Simulation summary

compound, symmetry, method, result
orthorhombic BeS3Si, C2221, "r²SCAN+rVV10, from the elastic constants", longitudinal sound speed of a polycrystal 6.93 km/s; shear sound speed of a polycrystal 4.19 km/s; Debye temperature from the elastic constants 519 K
rhombohedral N2ScY, R-3m, r2SCAN, net moment 0.00 μB/atom
NaCaBi, F-43m, r2SCAN, calculated band gap 1.55 eV
cubic F3Ta, Pm-3m, r²SCAN+rVV10, plasma frequency along a 2.91 eV; plasma frequency along b 2.91 eV; plasma frequency along c 2.91 eV; highest plasma frequency of any direction 2.91 eV
orthorhombic In3MgP5Sn, C2221, r²SCAN+rVV10, shear modulus 32 GPa; Young's modulus 83 GPa
hexagonal Hf2O3Zr, P-62m, HSE06, calculated band gap 0.26 eV
CaHf6TiCo6PtSb7As, R3m, r2SCAN, density 9.90 g/cm³; energy above competing phases 2 meV/atom; cohesive energy 5.12 eV/atom
orthorhombic AsBaCsSe4, Pnma, r²SCAN+rVV10, energy of formation -1.15 eV/atom